Computed values

NiAl in Pm-3m, no. 221, point defect Va(Ni)^{×}, chemical potentials bounded by the elemental phases or spontaneous vacancy formation, competing compounds not considered by optB86b-vdW on r²SCAN geometries (remark: not checked against measurements) => formation energy (Ni-rich) 1.06 eV, formation energy (Al-rich) 0.00 eV
Al(Me-amd) adsorbed on Al-terminated θ-CuAl2(001) precovered with 8.2 N per nm², 1.46 nm² cell, Me-amd: N,N'-dimethylacetamidinate by r²SCAN+rVV10//rev-vdW-DF2 (remark: the same calculation in rev-vdW-DF2 missed its lab check on clean surfaces; the surface itself rearranges; the search may have missed a lower arrangement of the layer; may include a further rebuilding of the surface) => formation energy (against Al(s), CH4(g), NH3(g) and H2(g)) 2.96 eV
F interstitial in amorphous In-Ga-O (In:Ga = 3:1), fluoride site at q = -1, F–In bond lengths 2.05 and 2.18 Å, Fermi level at the CBM, referenced to ½F2 by HSE06 (remark: a learned potential made the glass; not checked against measurements; one site in one model) => formation energy (charge -1) -2.79 eV
Al/Co-terminated CoAl(110) with adsorbed Al(C2H5)F by RPBE//rev-vdW-DF2 (remark: the same calculation in rev-vdW-DF2 missed its lab check) => formation energy (against Al(s), CH4(g), HF(g) and H2(g)) -0.74 eV
single F-for-O substitution in an amorphous oxide with cation composition In:Ga:Zn = 2:3:1, relative to half a molecule each of F2 and O2, electron chemical potential at the CBM, O site with original nearest neighbours Ga at 1.94, 2.06 Å and In at 2.23, 2.37 Å by r2SCAN (remark: a learned potential made the glass; not checked against measurements; one site in one model) => formation energy (charge +1) -0.98 eV, formation energy (charge -1) 0.91 eV
CHC(C)CH/Mo(111) by optB88-vdW//rev-vdW-DF2 (remark: the same calculation in rev-vdW-DF2 missed its lab check) => formation energy (against CH4(g) and H2(g)) 3.60 eV
one added water molecule (whole or as two hydroxyls) in amorphous Ga-Zn oxide (Ga:Zn = 1:1), at a site beside a void where it rests at charge 0 as two hydroxyls, with O bonded to Zn at 1.93 Å, Zn at 2.00 Å, Zn at 2.10 Å, and O bonded to Zn at 1.90 Å, Fermi level at the conduction band minimum, against water vapour by DD-PBE0 (remark: a learned potential made the glass; not checked against measurements, and a related check on crystals missed; without dispersion; one site in one model) => formation energy (charge 0) -0.54 eV
O_i in a-In-Ga-Zn-O (In:Ga:Zn = 2:1:1), at a site where it rests at charge 0 as a peroxide ion, with O bonded to In at 2.25 Å, In at 2.27 Å, In at 2.28 Å, and O bonded to In at 2.15 Å, In at 2.59 Å, Fermi level at the conduction band minimum, against ½O2 by HSE06 (remark: a learned potential made the glass; not checked against measurements, and a related check on crystals missed; a single hole may be bound too weakly; one site in one model; a lower form of another sort isn't counted) => formation energy (charge -1) 0.13 eV
O_i in a-In-Ga-Zn-O (In:Ga:Zn = 2:1:2), at a site where it rests at charge 0 as a peroxide ion, with O bonded to Ga at 1.98 Å, In at 2.24 Å, and O bonded to Zn at 1.95 Å, Zn at 1.99 Å, Fermi level at the conduction band minimum, against ½O2 by DD-PBE0 (remark: a learned potential made the glass; not checked against measurements, and a related check on crystals missed; a single hole may be bound too weakly; one site in one model; a lower form of another sort isn't counted) => formation energy (charge -1) 0.26 eV
substitutional Cl at the O site in amorphous InGaZnO4, O site with Ga–O = 1.83 Å and In–O = 2.11, 2.18, 2.27 Å before defect formation, EF = E_CBM, chemical potentials from ½Cl2 and ½O2 by DD-PBE0 (remark: a learned potential made the glass; not checked against measurements; one site in one model; the ion has left its site, so it's more like an interstitial near a neutral vacancy; includes a lasting rearrangement of the glass) => formation energy (charge -1) 2.11 eV
SiC adsorbed on Ir(211) by rev-vdW-DF2 (remark: this method missed its lab check) => formation energy (against CH4(g), SiH4(g) and H2(g)) -0.33 eV
cyclo-CCCHCHCHCH_ads at the Rh(111) surface by r²SCAN+rVV10//rev-vdW-DF2 (remark: the same calculation in rev-vdW-DF2 missed its lab check; the slab's lower magnetic state isn't used) => formation energy (against CH4(g) and H2(g)) 6.76 eV